DFT results

1. unsupported (100) nanosheet comprising 6 cationic layers of m-ZrO₂ (P21/c), 1 × (2 N replacing 3 O) per surface in a 28 Å² cell: HSE06 on r2SCAN+rVV10 geometries (remark: not checked against measurements; the k-mesh can miss a band edge) electron affinity from the bulk CBM, averaged over both surfaces 1.29 eV
2. amorphous InGaZnO4 (cooled at 3 K/ps), In atom (neighbours O at 2.07, 2.11, 2.12, 2.16 and 2.19 Å; nearest metal Zn at 2.97 Å; 4.34 Å from the defect) at an O vacancy (charge +1; the missing O was bonded to 1 In, 1 Ga and 2 Zn; nearest metals Ga at 1.6 Å, In at 2.1 Å, Zn at 2.5 Å, Zn at 2.5 Å and Zn at 3.7 Å): r2SCAN (remark: not checked against measurements; a learned potential made the glass; this method's Ga and In couplings were 30 to 70% too small in two measured radicals; the isotropic part lacks core polarization; this form is never the stable one in HSE06) A_iso(¹¹⁵In) 104 MHz, principal value of A(¹¹⁵In) with the smallest magnitude 101 MHz, middle eigenvalue of the In-115 hyperfine matrix (ordered by magnitude) 102 MHz, principal ¹¹⁵In hyperfine coupling constant of greatest magnitude 110 MHz
3. vapor-phase conversion of TaF₅ to Ta((CH₃)₃CNH)F₄ by protonolysis with (CH₃)₃CNH₂ (byproduct HF): PW6B95-D3(BJ)//ωB97X-D3(BJ) (remark: the same calculation in ωB97M-V missed its lab check on transition metals' reaction enthalpies) ΔH_rxn at 298 K 47.3 kJ mol⁻¹
4. NH₂/NH-terminated amorphous Si₃N₄ (4.3 NH₂/nm², 4.3 NH/nm²), MoCl5 adsorbed on a full inhibitor layer of butylamine (bound by BuNH2 → C4H11N*; 1.7 per nm²), simulation cell cross-section 1.16 nm²: transition-state theory on optB88-vdW//r2SCAN+rVV10 (remark: not checked against measurements; one patch of a glass that a learned potential made; the slab has a lower form; with estimated vibrations) Ea(molecular desorption, 400 °C) in the Arrhenius rate law 2.27 eV, log10 of the molecular desorption rate constant in s⁻¹ at 250 °C -2.8, log10 of the molecular desorption rate constant in s⁻¹ at 400 °C 2.1, log10 of the molecular desorption rate constant in s⁻¹ at 550 °C 5.2